First-principles data

[DFT (PBE)] (001)-oriented IrCoSi2 surface (P21), 18.5 Å film: surface energy = 1.47 J/m²
[RPBE] MoPtNi (Imm2): density of states within about 0.2 eV of the Fermi level = 0.669 states/eV per atom, mean Fermi velocity = 4.218 10⁵ m/s
[PET-OMat-S (machine-learned potential)] GeSi3O8 (C2), Sn substituting for Si (site 2 of 2), 1 in 6: substitution energy = 4.69 eV
[DFT (PBEsol)] (100)-oriented rutile MgF2 surface (P42/mnm), 11.6 Å film: surface energy = 0.77 J/m²
[DFT (PBEsol)] MoAlB MAB phase, neutral B vacancy, 30-atom cell, from the pure elements: formation energy = 1.25 eV
[PET-OMAD-S (machine-learned potential)] (010)-oriented orthorhombic NiGe surface, 7.0 Å film: surface energy = 1.66 J/m²
[PBE+D3(BJ)] SnSSe (Cm): volume = 24.2 Å³ per atom
[DFT (PBEsol)] (010)-oriented Ni2Si surface (Pnma), 7.4 Å film: work function = 5.04 eV; vs expt.: Ni2Si (Pnma): work function 4.9 eV
[r2SCAN+D3(BJ)-ATM] (010)-oriented In5P2AsSb2 surface (Cm), 6.5 Å film (remark: doubtful: it includes the strain energy of another functional's geometry): surface energy = 0.67 J/m²
[SevenNet-l3i5 (machine-learned potential)] InTiF4 (P-43m): shear modulus (Hill average) = 3.48 GPa, Young's modulus (Hill average) = 9.60 GPa, elastic constant C11 = 15.25 GPa, elastic constant C12 = 12.46 GPa, elastic constant C44 = 6.30 GPa
[r2SCAN meta-GGA] CrOCl, Ni substituting for Cr in a sheet, 1 in 8 (remark: doubtful): net spin moment of the cell = 22 μB
[PBEsol+D3(BJ)] AlGaSbAs (Pmm2): highest zone-centre vibration of the computed cell = 354.8 cm⁻¹
[DFT (PBE)] WN2 (P63/mmc), (11-20) surface, 8.7 Å film: work function = 3.81 eV
[DFT-LDA] (010)-oriented marcasite-type CrSb2 surface, 10.1 Å film: magnetic moment = 1.03 μB per atom
[DFT (PBE)] (100)-oriented LaYV2O8 surface (I-4m2), 10.9 Å film: ionization energy = 7.04 eV
[DFT (PBEsol)] YInTeSe (R3m): formation energy = -1.12 eV per atom
[r2SCAN+D4] LaCuOSe (P4/nmm): computed smallest direct gap = 1.873 eV; vs expt.: band gap 2.8 eV (ZrCuSiAs type)
[DFT (PBEsol)] (11-20)-oriented ordered Ga0.2Al0.8P surface (R3m), 3.9 Å film: surface energy = 0.78 J/m²
[HSE06@PBE] (001)-oriented SnF2 surface (P41212), 10.6 Å film: ionization energy = 6.46 eV
[GFN1-xTB (tight binding)] ordered Sn0.5Ge0.25Si0.25 (Cm): volume = 27.9 Å³ per atom
[DFT (PBEsol)] (11-20)-oriented Ga2CO surface (P3m1), 9.9 Å film: work function = 4.97 eV
[rev-vdW-DF2] Bi3SbTe6 (Pm), free-standing 2D crystal, 1 layer: electron affinity = 4.54 eV
[HSE06 hybrid DFT] (11-20)-oriented ordered SnSe0.5Te0.5 surface (R-3m), 4.3 Å film: electron affinity = 3.57 eV
[PW91] galena (PbS), (110) facet, 4.3 Å film: electron affinity = 3.11 eV; vs expt.: PbS (Fm-3m): electron affinity 4.6 eV (300 K)